Rh₄NiLa₂Ge₃ in P4̄m2 by DFT (r2SCAN) => mean Bader basin volume V_Bader of La 20.5 Å^3, mean Bader basin volume V_Bader of Ni 13.6 Å^3, mean Bader basin volume V_Bader of Rh 19.6 Å^3, mean Bader basin volume V_Bader of Ge 16.2 Å^3
Hf₄SiAs in P4/mcc by DFT (r2SCAN) => electronic density of states at the Fermi level N(EF) 0.33 per eV per atom